Compound  System  Theory  Remark  Result
bare W(110)  Zr atom (bonded to 4 Cl, and to 4 W of the surface) of intact adsorbed ZrCl4, coverage 0.88 per nm²  r²SCAN+rVV10  partly dissociated, with a bond stretched by over 18%  minimum Zr–Cl bond length 2.50 Å; longest Zr–Cl bond length 2.94 Å; d_min(Zr_ads–W_surf) 2.74 Å; longest Zr–W bond length to the surface 3.12 Å; height z (z = 0 at the top heavy atom of the adsorbate-free surface) 2.3 Å
bare Si(111), with adatoms and rest atoms (2×2)  Zr atom (in Cl3Zr; bonded to 3 Cl, and to 2 Si of the surface) of reacted ZrCl4 (split into Cl3Zr (on Si) and Cl (on Si)), at a coverage of 0.65/nm²  r²SCAN+rVV10  the real surface's full reconstruction is left out; other products may be lower  minimum Zr–Cl bond length 2.33 Å; longest Zr–Cl bond length 2.41 Å; d_min(Zr_ads–Si_surf) 2.74 Å; longest Zr–Si bond length to the surface 2.87 Å; height z (z = 0 at the top heavy atom of the adsorbate-free surface) 1.8 Å